Q: What does PET-MAD, on a structure that it relaxed and DFT didn't give for hexagonal Pa2NiAsP (11-20) [P6_3/mmc, hexagonal]?
A: The hydrogen adatom adsorption energy E_ad predicted by an ML potential on its own relaxed structure is -1.09 eV, the oxygen adatom adsorption energy E_ad predicted by an ML potential on its own relaxed structure is -3.67 eV and the CO adsorption energy from relaxation with a machine-learned potential is -3.09 eV.